Simulation summary

According to DFT-HSE06, a (010)-oriented surface of VHfO4 (space group P2/c) (15.3 Å thick film) has a net moment of 0.2 μB per atom.

At the HISS level, LiNd2O3H (space group Immm) shows a net moment of 0.9 μB per atom.

According to DFT-HSE06, a (100)-oriented surface of Al2PdFe2B2 (space group Cmmm) (5.8 Å thick film) has a net moment of 0.7 μB per atom.

According to DFT-HSE06, a (001)-oriented surface of Ni5Pd2Pt2 (space group C2/m) (11.0 Å thick film) has a net moment of 0.8 μB per atom.

At the DFT (LDA) level, the (110) surface of Pt3Ni7 (space group Pmm2) (8.4 Å film) shows a net moment of 0.6 μB per atom.

At the PBEsol+SOC level, a (100)-oriented surface of Fe2Nd2O3Se2 (space group I4/mmm) (3.9 Å thick film) shows a net moment of 1.5 μB per atom.

At the r2SCAN+rVV10 level, the (11-20) surface of BaScIrO6 (space group P312) (8.0 Å film) shows a net moment of 0.1 μB per atom.

According to DFT-PBEsol, the (11-20) surface of Cr2HfVN4 (space group R3m) (7.6 Å film) (remark: doubtful) has a net moment of 0.2 μB per atom.

According to PBEsol+SOC, Ni2Cu3Ag3Al2 (space group Pm) has a net moment of 0.0 μB per atom.

At the WC level, a (110)-oriented surface of FeMn2Ge (space group F-43m) (4.0 Å thick film) shows a net moment of 2.2 μB per atom.

According to DFT-PBEsol, the (110) surface of CoCu3Al4 (space group P4/mmm) (4.1 Å film) has a net moment of 0.1 μB per atom.

At the DFT-PBEsol level, Ir8Ru2Fe (space group Cm) (remark: not the ground state) shows a net moment of 0.2 μB per atom.

According to DFT-PBEsol, the (10-10) surface of Mn3Sn (space group P63/mmc) (13.9 Å film) (remark: doubtful) has a net moment of 1.0 μB per atom.

At the EV93 level, a (010)-oriented surface of dysprosium tantalate (space group P2/c) (5.4 Å thick film) (remark: not the ground state) shows a net moment of 0.8 μB per atom.

At the DFT-HSE06 level, a (001) thin film of calcium ruthenium trioxide (thickness ≈ 8 Å, S substituted for the outermost O) shows a net moment of 0.3 μB per atom.

At the DFT-r2SCAN level, a (10-10) thin film of NiCoGe (roughly 11 angstroms thick, using the ordered phase's crystallographic axes) shows a net moment of 0.5 μB per atom.